{"compound": "the reaction Al(C2H5)Cl* → Al(C2H5)* + Cl* on Al-terminated Al3Ta(110)", "method": "rev-vdW-DF2", "remark": "this method puts whole depositions too far uphill", "reaction energy (each species adsorbed separately) [eV]": 0.46}
{"compound": "a-HfO2 with a surface OH coverage of 6.7 per nm²", "system": "reaction O-H* + Hf(NMe2)4 → O-Hf(NMe2)3* + HNMe2 (Hf(NMe2)4 = tetrakis(dimethylamido)hafnium), 1.19 nm² cell", "method": "HSE06-D3(BJ)//r2SCAN+rVV10", "remark": "not checked against measurements; one patch of a glass that a learned potential made", "reaction energy (from the separated reactants to the adsorbed products) [eV]": -3.16, "reaction energy (from the separated reactants to the separated products) [eV]": -2.24, "desorption energy of the gaseous product [eV]": 0.92}
{"compound": "elementary step CH3CH(CH3)O* + NH3* → CH3CH(CH3)OH* + NH2* on N/Ti-terminated TiN(100)", "method": "RPBE//rev-vdW-DF2", "remark": "not checked against measurements", "reaction energy (each species adsorbed separately) [eV]": 0.93}
{"compound": "MoOBr(a) → MoBr(a) + O(a) on the Mo(321) facet", "method": "rev-vdW-DF2", "remark": "this method puts whole depositions too far uphill", "reaction energy (each species adsorbed separately) [eV]": -0.14}
{"compound": "amorphous Si3N4 with 4.3 NH2 and 4.3 NH per 100 Å² of surface", "system": "reaction N-H* + SiMe3(NHSiMe3) → N-SiMe3* + SiMe3(NH2) (SiMe3(NHSiMe3) = hexamethyldisilazane), 1.16 nm² cell", "method": "r2SCAN+rVV10", "remark": "not checked against measurements; its edge-sharing tetrahedra may be unusually reactive; one patch of a glass that a learned potential made; the slab has a lower form", "reaction energy (from the separated reactants to the adsorbed products) [eV]": -1.00, "reaction energy (from the separated reactants to the separated products) [eV]": -0.20, "desorption energy of the gaseous product [eV]": 0.80}
{"compound": "reaction cyclo[C(CH3)CHC(CH3)OSiO]* → SiOC(CH3)(CHC(CH3)(O))* on Rh(111)", "method": "optB88-vdW//rev-vdW-DF2", "remark": "not checked against measurements", "reaction energy (each species adsorbed separately) [eV]": 0.25}
{"compound": "CH3CH(a) → CH3C(a) + H(a) on CoSi2(110)-Co/Si", "method": "RPBE//rev-vdW-DF2", "remark": "not checked against measurements", "reaction energy (each species adsorbed separately) [eV]": 0.40}
{"compound": "elementary step SiH3N(C(CH3)(NCH3))(CH3)* → SiH2N(C(CH3)(NCH3))(CH3)* + H* on the (10-15) surface of ruthenium", "method": "rev-vdW-DF2", "remark": "not checked against measurements", "reaction energy (each species adsorbed separately) [eV]": -0.28}